Simulation summary

At the r²SCAN+rVV10 level, a shorted capacitor of polar (Pca21) ZrO2 (001) between LaO-ended LaNiO3(001) electrodes (8 cation planes thick, cubic perovskite LaNiO3 strained to fit the film, abrupt single-domain model, polarization counted from cubic fluorite, at the interface that the polarization points toward) (remark: not checked against measurements; the electrode is strained by up to 5.7%; an electrode reconstructed) shows a 2D density of Zr(film)···La(electrode) close contacts of 30.0 per nm², a smallest interatomic separation between film-side Zr and electrode-side La of 3.60 Å and an average contact length d_avg from zirconium in the film to lanthanum in the electrode of 3.67 Å.